First-principles data

When tetragonal K2HgF5 (P4/mmm) is calculated with r2SCAN, the calculated energy gap is 0.00 eV.
We ran HSE12 on cubic VPtAl (F-43m) (in the TaPtAl lattice) and found that its calculated E_g (direct) is 1.451 eV.